Crystal & Space group & Case & Theory & Remark & Result \\
\hline
amorphous phase of In-Ga-Zn-O with 2:1:3 cation stoichiometry & - & O atom (bonded to 2 In, 1 Ga and 1 Zn; 3.05 Å from the defect) at an O vacancy (charge +2; the missing O was bonded to 2 In and 1 Zn; nearest metals Zn at 2.4 Å, Zn at 2.6 Å, In at 2.7 Å, In at 3.0 Å and In at 3.1 Å) & HSE06 on r²SCAN geometries & such values missed their lab check; a learned potential made the glass & quadrupole coupling C_Q of ¹⁷O 2.57 MHz \\
α-cristobalite SiO2(101) with 4.9 single silanols per nm² & - & band of the bend of OH bonded to B (mixed with the B-O stretch of OH bonded to B; one mode per cell) at the reacting site after the step B-O-H* + Hf(NMe2)4 → B-O-Hf(NMe2)3* + HNMe2 (earlier: BCl3 binds at O-H and loses Cl as HCl, then H2O replaces the grafted group's Cl with OH, releasing HCl (twice)), 1.6 nm² cell & rev-vdW-DF2 & not checked against measurements; the product may have lower forms & infrared intensity (per cell, field normal to the surface) 2.7 km/mol \\
hydrogen-terminated Ge(111) surface & - & reaction CH3(g) + H* → CH4(g) (abstraction by a radical) at a surface Ge atom, 1.25 nm² cell & r²SCAN+rVV10 & this method missed its lab check on barriers; its electronic state is in doubt; no saddle was found & overall barrier (largest rise from any state to a later one, desorption included) 0.09 eV \\
amorphous phase of In-Ga-Zn-O with 2:1:1 cation stoichiometry & - & O atom (bonded to 2 In and 1 Ga; 3.99 Å from the defect) at an O vacancy holding one H (charge -1; as H on metal; the missing O was bonded to 1 In, 1 Ga and 1 Zn; nearest metals Ga at 1.5 Å, In at 1.8 Å, Zn at 2.1 Å, In at 3.6 Å and In at 3.6 Å) & HSE06 on r²SCAN geometries & such values missed their lab check; a learned potential made the glass; it may ionize in a larger cell; metals trap two of the electrons, and in HSE06 such forms are almost never as stable as charge +1 & quadrupole coupling C_Q of ¹⁷O 5.35 MHz \\
bare monoclinic HfO2(001) & - & Cl atom (bonded to Ta; Cl-Ta 2.33 Å) of intact adsorbed TaCl5, coverage 0.95 per nm² & r²SCAN+rVV10 & the surface is metastable, as it has a lower form; at best metastable, as a reacted form is lower & height above the adsorbate-free surface's top heavy atom 1.7 Å \\
(2×1) Si$_{0.5}$Ge$_{0.5}$(100) with one hydrogen atom chemisorbed on each atom of the surface dimers & - & etch step (*Ge)2(*SiH)Ge• + HBr(g) → (*Ge)2(*SiH)GeBr + H(g) (the dangling bond taking Br from HBr), 1.22 nm² cell & rev-vdW-DF2//r²SCAN+rVV10 & not checked against measurements; one random arrangement of the alloy & adsorption energy before reaction (negative if bound) -0.30 eV; reaction energy (from the separated reactants to the separated products) 0.71 eV; reaction energy (from the separated reactants to the adsorbed products, before desorption) 0.69 eV; desorption energy of the gaseous product 0.01 eV \\
amorphous InGaZnO4 of low density (5.24 g/cm³) & - & O atom (of a hydroxyl; neighbours Ga at 1.88 Å (which has 4 O), In at 2.18 Å (6 O); H at 0.969 Å; 0.97 Å from the defect) at interstitial H (charge +1; as a hydroxyl; nearest metals Ga at 2.4 Å, In at 2.6 Å, Zn at 2.7 Å, Ga at 2.9 Å and Zn at 3.4 Å), 1 eV broadening, energy scale calibrated to ZnO's measured peak & r²SCAN with half a core hole & such values missed their lab check; a learned potential made the glass & onset of the O K-edge absorption (where the cross-section reaches 0.25 Mb) 534.12 eV; centroid of the O K-edge absorption (over 528 to 548 eV) 540.21 eV; peak energy of the O K-edge absorption (1st of 3 peaks) 536.3 eV; peak energy of the O K-edge absorption (2nd of 3 peaks) 540.3 eV; peak energy of the O K-edge absorption (3rd of 3 peaks) 546.3 eV \\
ordered Hf$_{0.5}$Zr$_{0.5}$O$_{2}$ & Pc, #7 & Y substituting for Zr adjacent to Ta substituting for Hf, an ordered alloy, in its lowest form at each charge & DFT (r2SCAN) & the supercell may bias an open shell's anisotropy; not checked against measurements & slope of the formation energy with tensile biaxial strain in the (001) plane (charge -1, Fermi level at the valence band top) -74 meV/%; slope of the formation energy with tensile strain under uniaxial stress along [100] (charge -1, Fermi level at the valence band top) 14 meV/% \\
elementary step MoBr$_{4}$(ads) + H(ads) → MoBr$_{3}$(ads) + HBr(ads) on Si-terminated Mo$_{3}$Si(110) at a precoverage of 14.8 H nm⁻² & - & 1.35 nm² cell & rev-vdW-DF2 & the barrier may be too high, as the path starts above the reactants' lowest state; the layer rearranges into a higher form than its reference, and a lower one may exist & Mo-Br distance in the transition state (breaking bond) 4.00 Å; Br-H distance in the transition state (forming bond) 1.87 Å; magnitude of the transition state's imaginary frequency (rigid slab) 648 cm-1; net Bader charge on the adsorbate in the transition state -1.01 e; zero-point correction to the forward barrier -0.11 eV \\
single Co adatom on the Al(111) surface whose outermost layer is one-quarter Bi & - & - & transition-state theory on PBEsol & not checked against measurements; the adatom is metastable, as it's lower once it enters or rearranges the surface; the adatom is partly embedded, or the surface buckles under it; the added element's arrangement is assumed; the prefactor is assumed, and may be tenfold off & rate per path of hopping in the easiest direction (25 °C) 640 s⁻¹; rate per path of hopping in the easiest direction (100 °C) 81000 s⁻¹; rate per path of hopping in the easiest direction (250 °C) 2.2e+07 s⁻¹; rate per path of hopping in the easiest direction (400 °C) 5.3e+08 s⁻¹ \\
amorphous Ga-Zn oxide (Ga:Zn = 1:5) & - & O atom (bonded to 4 Zn; 3.58 Å from the defect) at interstitial H (charge -1; as a hydroxyl; nearest metals Zn at 2.4 Å, Zn at 2.5 Å, Zn at 2.5 Å, Zn at 2.8 Å and Zn at 3.1 Å) & HSE06 on r²SCAN geometries & such values missed their lab check; a learned potential made the glass; it may ionize in a larger cell; metals trap two of the electrons, and in HSE06 such forms are almost never as stable as charge +1 & quadrupole coupling C_Q of ¹⁷O 2.19 MHz \\
V_N–F complex near the Al$_{2}$O$_{3}$/GaN(0001) interface & - & 0.9 Å into the GaN from interface 2, the N face, (000-1), of GaN against Al2O3 & DFT (r2SCAN) & one site in one model; not checked against measurements & binding energy (positive if bound) relative to a free F atom (charge +2 before and after) 6.48 eV; binding energy (positive if bound) relative to a free F atom (charge +1 before and after) 4.09 eV; binding energy (positive if bound) relative to a free F atom (charge 0 before and after) 5.18 eV; binding energy (positive if bound) relative to a free F atom (Fermi level at mid-gap of GaN) 5.49 eV; binding energy (positive if bound) relative to a free F atom (Fermi level at the CBM of GaN) 4.80 eV \\
ZrB$_{2}$ & P6/mmm, #191 & vacancy-mediated Pd diffusion, on Zr's site, paired with a vacancy of Zr & DFT (r2SCAN) & - & Bader charge of Pd (at the transition state) -0.30 e; magnetic moment of Pd (at the transition state) 0 μB; relaxation volume (at the transition state) 2.0 Å³; shortest Pd-B distance (at the transition state) 2.26 Å; shortest Pd-Zr distance (at the transition state) 2.69 Å \\
diamond cubic Si & - & Te substitutional adjacent to a Te substitutional, charge 0 & DFT (r2SCAN) & such values missed their lab check; one k-point can split like atoms by about 0.3 eV; the frozen core may make Si's shifts 10 to 20% too large & initial-state Si 2p binding-energy shift from the perfect crystal (mean over 2 atoms 3.1 Å from the defect's centre, the lower in value of 2 sorts there) 0.34 eV; initial-state Si 2p binding-energy shift from the perfect crystal (one atom 3.1 Å from the defect's centre, the higher in value of 2 sorts there) 0.43 eV; initial-state Si 2p binding-energy shift from the perfect crystal (mean over 3 atoms 3.5 Å from the defect's centre) 0.65 eV; initial-state Si 2p binding-energy shift from the perfect crystal (mean over 2 atoms 4.2 Å from the defect's centre) 0.21 eV; initial-state Si 2p binding-energy shift from the perfect crystal (mean over 3 atoms 4.6 Å from the defect's centre) 0.04 eV; initial-state Si 2p binding-energy shift from the perfect crystal (mean over 3 atoms 5.2 Å from the defect's centre) 0.05 eV \\
reaction AlI3* → AlI2* + I* on Al-terminated θ-CuAl2(001) precovered with 2.2 acac per nm² & - & 1.83 nm² cell, acac: acetylacetonate & rev-vdW-DF2 & this method missed its lab check on clean surfaces' barriers; the layer rearranges into a higher form than its reference, and a lower one may exist; the layer has a lower arrangement that the search missed; the surface itself rearranges & activation barrier from the adsorbed reactant 0.17 eV \\
gaseous AlCl2(hfac) & - & name: dichloro(hexafluoroacetylacetonato)aluminium & binary-encounter-Bethe (BEB) theory on G0W0 levels//ωB97X-D3(BJ) & this method missed its lab check & peak total electron-impact ionization cross section 25.6 Å² \\
amorphous phase of In-Ga-Zn-O with 5:1:3 cation stoichiometry & - & O atom (of a hydroxyl; neighbours Zn at 2.02 Å (which has 5 O), In at 2.17 Å (5 O), In at 2.54 Å (6 O); H at 1.007 Å; 1.01 Å from the defect) at interstitial H (charge -1; as a hydroxyl; nearest metals Zn at 2.3 Å, In at 2.6 Å, Ga at 2.8 Å, In at 2.9 Å and Zn at 3.0 Å) & LAK on r²SCAN geometries & such values missed their lab check; a learned potential made the glass; it may ionize in a larger cell; metals trap two of the electrons, and in HSE06 such forms are almost never as stable as charge +1 & quadrupole coupling C_Q of ¹⁷O -4.18 MHz; field-gradient asymmetry η 0.35 \\
reaction Ru(cymene)(chd)* → Ru(cymene)* + chd* on Ru(0001) precovered with 3.8 NH per nm² & - & 1.59 nm² cell, chd: 1,3-cyclohexadiene, cymene: p-cymene & harmonic transition-state theory on optB88-vdW//rev-vdW-DF2 & the same calculation in rev-vdW-DF2 missed its lab check on clean surfaces' barriers; the path may rise further; any barrier to entering the layer is left out; only an estimate, as no saddle converged; may be too fast, as any rise to the separated fragments isn't counted & log10 of the reaction probability per collision from the gas (300 °C, if the layer doesn't block it) -5.7 \\
amorphous In-Ga-Zn oxide (In:Ga:Zn = 1:3:6) & - & O atom (neighbours Ga at 1.85 Å (which has 4 O), Zn at 2.01 Å (3 O), Zn at 2.07 Å (5 O), Ga at 2.13 Å (5 O); 2.76 Å from the defect) at an O vacancy (charge 0; the missing O was bonded to 1 Ga and 3 Zn; nearest metals Zn at 1.7 Å, Zn at 1.7 Å, Zn at 1.9 Å, Ga at 2.1 Å and Ga at 3.3 Å) & r²SCAN with a full core hole & such values missed their lab check; a learned potential made the glass & shift of the onset of the O K-edge absorption (relative to the same atom without the defect) -0.15 eV; shift of the centroid of the O K-edge absorption (relative to the same atom without the defect) -0.21 eV \\
hydrogen interstitial (H_i) in a-In-Sn-Zn-O with In:Sn:Zn = 4:1:1 & - & charge -1, with H bonded to In at 1.84 Å, In at 2.03 Å, and 2.45 Å from the nearest O & DFT (r2SCAN) & a learned potential made the glass; this method's wavenumbers just missed their lab check & highest harmonic wavenumber of H 1532 cm-1; Bader charge of H -0.44 e \\
amorphous gallium zinc oxide with an atomic Ga:Zn ratio of 2:1 & - & Ga atom (with a share of the trapped electrons; neighbours O at 1.86, 1.99 and 2.04 Å; nearest metal Zn at 2.56 Å; 3.43 Å from the defect) at interstitial H (charge -1; as a hydroxyl; nearest metals Ga at 2.4 Å, Ga at 2.4 Å, Ga at 2.7 Å, Zn at 2.8 Å and Ga at 3.1 Å) & LAK ΔSCF on r²SCAN geometries & not checked against measurements; a learned potential made the glass; metals trap two of the electrons; includes a lasting rearrangement of the glass; without the cell's charged background, about 0.2 eV higher per unit of positive charge & core-level Ga 2p binding-energy shift (relative to its element's mean in the defect-free film) -0.66 eV \\
amorphous In-Ga oxide (In:Ga = 1:5) & - & O atom (bonded to 3 Ga; 3.52 Å from the defect) at an O vacancy (charge 0; the missing O was bonded to 1 In and 2 Ga; nearest metals In at 1.8 Å, Ga at 1.8 Å, Ga at 3.0 Å, Ga at 3.1 Å and Ga at 3.5 Å) & DFT (r2SCAN) & not checked against measurements; a learned potential made the glass; with the core hole its sign may differ & initial-state O 1s binding-energy shift (relative to its element's mean in the defect-free film) 0.45 eV; initial-state O 1s binding-energy shift (relative to the same atom without the defect) -0.18 eV \\
Mg/Zr co-substituted wurtzite GaN with cation-site fractions of 16.7% Mg and 16.7% Zr & - & (0001) film at -2% biaxial strain, one quasi-random Ga32Mg8Zr8N48 cell, uniform polarization reversal through the layered hexagonal structure & DFT (r2SCAN) & not checked against measurements & switching barrier 440.9 meV per formula unit; energy of the reversed state relative to the start, with the dopants left in place -1.0 meV per formula unit; spontaneous polarization (half the charge switched along c) 128.4 μC/cm² \\
Pd$_{3}$Be & Cmcm, #63 & (001) top surface, current along [100], single crystal with fully diffuse surfaces & r²SCAN + a Boltzmann size-effect model & not checked against measurements; its bulk resistivity comes from a calculation that missed its lab check & thin-film resistivity at 295 K (5 nm thick) 7.38 μΩ cm; thin-film resistivity at 295 K (10 nm thick) 5.78 μΩ cm; thin-film resistivity at 295 K (20 nm thick) 4.82 μΩ cm \\
amorphous gallium zinc oxide with an atomic Ga:Zn ratio of 5:1 & - & Ga atom (bonded to 4 O; 2.99 Å from the defect) at interstitial H (charge +1; as a hydroxyl; nearest metals Ga at 2.3 Å, Ga at 2.4 Å, Ga at 2.7 Å, Ga at 2.9 Å and Ga at 3.0 Å) & LAK on r²SCAN geometries & such values missed their lab check; a learned potential made the glass & quadrupole coupling C_Q of ⁷¹Ga -11.3 MHz \\
N on O's site near the interface of amorphous SiO2 on amorphous InGaZnO4 (model 2) & - & 1.5 Å into the amorphous InGaZnO4 from interface 1 & TASK & one site in one model; a metastable level in HSE06; the defect moves or rebonds away from this site; includes a wider rearrangement of the stack; an unsure charge correction; the same calculation in HSE06 missed its lab check & transition level above valence band of amorphous InGaZnO4 (+5/+4) 1.20 eV \\
reconstructed β-Si$_{3}$N$_{4}$(0001) without any termination & - & one impact of a neutral 25 eV Cl atom, incident along the normal, on a line that passes 1.78 Å from N 0.8 Å below the top and 0.46 Å from Si 1.9 Å below the top, slab at 0 K, depths below the host's highest atom, negative above it & r²SCAN molecular dynamics & one trajectory, not a mean & kinetic energy of the projectile (at 40.2 fs) 1.95 eV; kinetic energy of the projectile (at 57.7 fs) 2.76 eV; kinetic energy of the projectile (at 140.1 fs) 2.64 eV; kinetic energy of the projectile (at 293.2 fs) 0.38 eV; kinetic energy of the projectile (at 461.6 fs) 0.49 eV; kinetic energy of the projectile (at 632.8 fs) 0.33 eV \\
Ru substituting for Si at the Σ11 (113)[1-10] symmetric tilt grain boundary in fluorite NiSi2 & - & one solute atom per 0.72 nm² & RPBE & not checked against measurements & segregation energy from a substitutional site in bulk NiSi2 (negative if bound) (most stable site) -0.79 eV \\
substitutional F at the O site in an amorphous SiO$_{2}$ stack between TaN(001) electrodes with 4.0 extra O/nm² & - & 9.2 Å from the electrode's outer plane at interface 1, in the amorphous SiO2, at a site bonded to 2 Si, 8.0×10¹³ per cm² & LAK & one site in one model; another charge is nearly as low & charge state at the electrode's Fermi level 0.00 e; number of Bader electrons that the electrode gains from the defect 0.01; Bader charge of the F atom -0.88 e \\
amorphous Zn2SiO4 & - & reaction Si-O + NH3 → Si-NH2 + H-O of one molecule with one Si-O bond, at one 1.64 Å bond picked as typical, with the attacked Si bonded to 4 O, and the leaving O to 1 Si and 2 Zn at angles of 121° and 125° to the bond, at the transition state & r²SCAN+rVV10 & a learned potential made the glass; other bonds change too; the highest of 2 saddles; a higher saddle may lie on the way & distance from the attacked Si to the leaving O 2.81 Å; distance from the attacked Si to the molecule's N 1.77 Å; distance from the molecule's N to the transferred H 1.44 Å; distance from the leaving O to the transferred H 1.04 Å \\
alpha-Al$_{2}$O$_{3}$ & R$\bar{3}$c, #167 & Mg substituting for Al adjacent to Ca substituting for Al, charge -1, spin 1/2, about C1 symmetry & DD-PBE0 on HSE06 geometries & - & net spin on all the Al atoms -0.01 electrons; net spin on all the Ca atoms 0.02 electrons; net spin on all the Mg atoms -0.01 electrons; net spin on all the O atoms 1.00 electrons \\
polar orthorhombic ZrO$_{2}$ (S.G. 29, Pca21), 3.12% O site vacancies, uncompensated & - & (111) film at -2% biaxial strain, Zr32O62 cell, uniform polarization reversal through the tetragonal structure & DFT (PBEsol) & not checked against measurements & switching barrier 38.1 meV per formula unit; energy of the reversed state relative to the start, with the dopants left in place -2.2 meV per formula unit; spontaneous polarization (half the charge switched along c) 61.5 μC/cm² \\